Calculated properties

A substitutional Zn impurity at the Ga site in Ni-Au-Ga compound Ni2AuGa in P4/mmm (1 of 8 replaced) was studied in PET-OMat-S (machine-learned potential), where its substitution energy equals 0.31 eV. Bi substituting for Cu in PtCu3 in Pm-3m (1 in 24) was studied in rMS-RPBEl, where its electronic density of states near the Fermi level (within about 0.4 eV) equals 0.347 states/eV per atom.